DFT results

[r²SCAN+rVV10] Ta12WO33 [C2], (10-1) surface: E_surf = 1.22 J/m²
[r2SCAN] strontium dialuminate(100) surface [C2/c, monoclinic]: E_surf = 1.24 J/m²
[HSE06] AgCd2GaO4 [I-42m, tetragonal]: theoretical energy band gap = 1.12 eV
[r2SCAN] Cr3GaC2(20-21) surface [P63/mmc, hexagonal]: E_surf = 1.73 J/m²
[HSE06] marcasite-type osmium ditelluride: theoretical direct band gap = 1.58 eV
[r²SCAN+rVV10] Sc4GeTe3 [R-3m], (01-18) surface: WF = 3.48 eV
[an optimally tuned hybrid (PBE-based, with a spin-orbit correction)] monoclinic magnesium tungstate: theoretical energy difference ΔEg between the smallest direct and fundamental band gaps using the optimally tuned (OT) hybrid = 0.06 eV
[G0W0 with spin-orbit coupling] Mg2Ga2Se2S3 [P1, triclinic]: theoretical energy band gap = 3.88 eV
[Meep, on r²SCAN] FeCo5Ga2 [P4/mmm, tetragonal]: 248 nm extinction ratio as a wire-grid polarizer = 24.9 dB, transmittance of the wire-grid polariser at a wavelength of 248 nm = 44 %
[r²SCAN+rVV10] HgSbAs [R3m, rhombohedral]: calculated density = 7.66 g/cc, energy relative to competing phases = 75 meV atom⁻¹, cohesive energy = 2.13 eV per atom, D(EF) = 0.18 per eV per atom
[r²SCAN's bands fitted to HSE06's (with spin-orbit coupling)] rhombohedral C60 polymer (C) [R-3m]: energy gap Eg of the band structure used, at the HSE06+SOC level = 1.32 eV
[r2SCAN] ThNbSi3 [P63/mmc]: E_f = -0.67 eV per atom
[r²SCAN with the gap of HSE06, with independent particles] Co3PtO6 [P2/m, monoclinic]: film extinction coefficient at 365 nm = 1.13, film refractive index at 365 nm = 3.17
[r²SCAN+rVV10] yttrium calcium oxyborate(20-1) surface [Cm, monoclinic]: E_surf = 0.93 J/m²
[r²SCAN+rVV10] MgRhBi [Pnma, orthorhombic] (remark: with spin-orbit coupling): energy relative to competing phases = 141 meV atom⁻¹
[HSE06 with spin-orbit coupling where it matters, at 300 K] chalcopyrite magnesium silicon arsenide: HSE06 electron DOS mass = 0.34 m0
[the Boltzmann equation for a metal (r²SCAN, scaled by Ziman's formula, with PBEsol's spin-orbit correction)] TaTeS [P21/m]: Ziman resistivity ρe-ph at T = 77 K (r²SCAN plus SOC correction, if any) = 35.37 μΩ-cm
[phonons alone in r²SCAN, at 300 K] LaGeSb [Cmcm, orthorhombic]: electron mean free path λ at 300 K (r2SCAN) = 10.7 nm
[r2SCAN] Y2CTe [R-3m, rhombohedral]: calculated density = 5.88 g/cc, energy relative to competing phases = 6 meV atom⁻¹, cohesive energy = 5.62 eV per atom, D(EF) = 0.08 per eV per atom
[Boltzmann equation in the hybrid HSE06] Ba4TiO6 [R-3c, rhombohedral]: wave-like tunneling fraction of κL at 300 K from the Boltzmann transport equation with HSE06 = 25.70 %, lattice thermal conductivity anisotropy ratio κ_max/κ_min at 300 K (BTE, HSE06) = 1.23, phonon thermal conductivity κph at 300 K in the direction of poorest heat conduction, calculated with HSE06 = 1.70 W m⁻¹ K⁻¹, HSE06-BTE average phonon linewidth normalized by frequency at 300 K = 6.78 %, orientationally averaged κph at T = 300 K from the BTE with HSE06 force constants = 1.83 W m⁻¹ K⁻¹
[r2SCAN] CuHg2InS4 [I-42m], (110) surface: E_surf = 0.38 J/m²
[r2SCAN] Nb3GeC [Cmcm]: phonon-limited resistivity along the most conductive direction at 300 K = 27.94 μΩ-cm
[PBE0] tristrontium aluminate [R-3, rhombohedral]: E_f = -3.03 eV per atom; vs measured: Sr3Al2O6 (Pa-3): formation enthalpy -3544.7 kJ/mol (298 K)
[Boltzmann equation in r²SCAN] Cd2Si2AsP3 [C2, monoclinic]: relative coherence contribution to the lattice thermal conductivity at 300 K (BTE, r2SCAN) = 0.73 %, κL,max/κL,min at 300 K (r2SCAN, BTE) = 1.08, κ_lat along the lowest-conductivity axis (T = 300 K, BTE, r²SCAN) = 9.74 W m⁻¹ K⁻¹, average phonon linewidth-to-frequency ratio at 300 K from the Boltzmann transport equation with r2SCAN = 0.94 %, r2SCAN direction-averaged lattice thermal conductivity κL at 300 K = 10.1 W m⁻¹ K⁻¹
[r²SCAN, from the optical spectrum] Ti6Sn2N [P-3m1, trigonal]: Drude plasma frequency = 1.67 eV
[r²SCAN+U] Li5Cu6(P2O7)4 [P-1, triclinic]: modulus of rigidity = 44 GPa, elastic modulus (E) = 112 GPa
[r2SCAN] C15 PrPt2: calculated density = 14.96 g/cc, energy relative to competing phases = -54 meV atom⁻¹, D(EF) = 0.26 per eV per atom
[HSE06] RbLuMgS3 [Cmcm, orthorhombic]: theoretical energy band gap = 4.00 eV
[G0W0 with spin-orbit coupling] rutile germanium dioxide [P42/mnm, tetragonal]: theoretical energy band gap = 4.50 eV; vs measured: band gap 4.6 eV (rutile)
[r2SCAN] NiRh3 [P63/mmc], (10-10) surface: WF = 4.89 eV
[G0W0 from r²SCAN] HfSn2 [P6/mmm, hexagonal]: G0W0 electron lifetime at 2 eV = 8.01 fs, λ_IMFP of electrons at an energy of 2 eV (G0W0) = 6.0 nm, λ_IMFP of electrons at an energy of 5 eV (G0W0) = 1.4 nm, quasihole lifetime at 2 eV from one-shot GW = 6.4 fs, hot-hole inelastic mean free path λh at 2 eV from one-shot GW = 4.9 nm
[r2SCAN] tribarium silicate [I4/mcm, tetragonal]: electronic dielectric permittivity εel (r2SCAN meta-GGA) = 3.55